reaction Rh(acac)(cod)(g) + 3/4 (CH3)3CNH2(g) → Rh(s) + 15/4 CH3CHCH2(g) + 2 CH2CO(g) + 3/4 HCN(g), acac: acetylacetonate, cod: 1,5-cyclooctadiene by RPBE//rev-vdW-DF2 (remark: this method missed its lab check, putting depositions too far uphill) => electronic reaction energy ΔE_r 3.53 eV, free energy change of the reaction at 200 °C, 1 bar of each gas -1.36 eV, free energy change of the reaction at 300 °C, 1 bar of each gas -2.27 eV, free energy change of the reaction at 400 °C, 1 bar of each gas -3.17 eV
reaction 73/5 CuAl(s) + Cu(P(CH3)3)(acac)(g) → 26/15 Cu9Al4(s) + 2/3 Al2O3(s) + 4/3 Al4C3(s) + AlP(s) + 4 CH4(g), acac: acetylacetonate by rev-vdW-DF2 (remark: this method missed its lab check, putting depositions too far uphill) => electronic reaction energy ΔE_r -10.43 eV, free energy change of the reaction at 200 °C, 1 bar of each gas -11.94 eV, free energy change of the reaction at 300 °C, 1 bar of each gas -12.18 eV, free energy change of the reaction at 400 °C, 1 bar of each gas -12.42 eV
reaction Zr(N(CH3)2)4(g) + Si2H6(g) → ZrSi2(s) + 4 CH3NCH2(g) + 5 H2(g) by rev-vdW-DF2 (remark: this method missed its lab check, putting depositions too far uphill) => electronic reaction energy ΔE_r 4.00 eV, free energy change of the reaction at 200 °C, 1 bar of each gas -0.95 eV, free energy change of the reaction at 300 °C, 1 bar of each gas -1.82 eV, free energy change of the reaction at 400 °C, 1 bar of each gas -2.70 eV
deposition of TiSi2(s) from TiI4(g) and 10 SiH2I2(g), releasing 8 SiHI3(g) and 6 H2(g) by r²SCAN+rVV10//rev-vdW-DF2 (remark: this method missed its lab check, putting depositions too far uphill) => electronic reaction energy ΔE_r -0.04 eV, free energy change of the reaction at 200 °C, 1 bar of each gas -1.22 eV, free energy change of the reaction at 300 °C, 1 bar of each gas -1.43 eV, free energy change of the reaction at 400 °C, 1 bar of each gas -1.66 eV